r²SCAN+rVV10 predicts that MoNbSe$_{4}$ in Cm has a lattice parameter along the a axis of 12.89 Å, a lattice constant b of 3.394 Å, a c-axis lattice parameter of 5.882 Å, a ρ of 6.591 g cm⁻³, a mean NN distance of 2.548 Å and a β angle of the conventional unit cell of 98.83 degrees.